First-principles data

At the HSE12 level, the (10-10) surface of La6AlSb2 (P-62m) (22.0 Å film) shows a theoretical band gap of 0.00 eV. According to DFT-PBEsol, vanadium incorporated on the niobium sublattice in Nb4BSi (P4/mcc, #124) (1 out of 16) (remark: doubtful: the cells may differ in a second way, such as a distortion that only some of them made, so their differences needn't come from the stated change) has a substitutional energy of 0.28 eV. At the DFT-HSE06 level, FeRhPd(100) (P4/nmm, #129) (4.0 Å slab) (remark: doubtful: it includes the strain energy of another functional's geometry) shows a surface energy per unit area of 1.88 J/m2. At the HISS level, a sheet of MgV2O2F8 (C2/m) (1 layer) shows a valence band maximum below the vacuum level of 12.00 eV. At the SCAN+rVV10 level, a Mn_{W} center in TaWMo3N5 (P3m1, #156) (1 out of 4) (remark: doubtful) shows a net spin magnetisation per cell of 3.615 μ_B. At the r²SCAN+rVV10 level, a neutral Vac_{Zr} center (14-fold site) in Zr6NiGa2 (P-62m, #189) (27-atom simulation cell, with respect to the elemental phases) shows a formation energy E_f of 3.00 eV. At the DFT-r2SCAN level, a Cl_{Se} center (site 4 of 4) in TiSnPt2Se8 (P-1, #2) (1 out of 16) (remark: doubtful: it includes the strain energy of another functional's geometry) shows a substitutional energy of -1.11 eV. At the rVV10 level, a neutral As_{Bi} center (3-fold site) in Bi4As2S3 (P-3m1, #164) (36-atom simulation cell, with respect to the elemental phases) shows a formation energy E_f of 0.71 eV. According to DFT-HSE06, RhCo3Ni2(11-20) (P3m1, #156) (5.1 Å slab) (remark: doubtful: the run may have ended in a false, metastable or unconverged electronic or spin state) has a density of states within about 0.2 eV of the Fermi energy of 0.194 states/eV per atom, a spin polarization near EF of 36.15 % and a highest spin moment of any atom of 2.240 μ_B. At the DFT-HSE06 level, the (010) surface of Sr2ZnAl3 (Cm) (4.7 Å film) shows a vacuum work function of 3.15 eV. According to DFT-r2SCAN, a neutral Pb vacancy in Zr5Pb3As (P63/mcm) (36-atom cell, from the pure elements) has a formation energy E_f of 3.50 eV. According to DFT-r2SCAN, a Cd_{Ag} center in AgCuAsO4 (I-4, #82) (1 out of 4) has a theoretical max. energy gap near EF of 0.473 eV and a theoretical electronic gap between occupied and empty levels of 0.000 eV.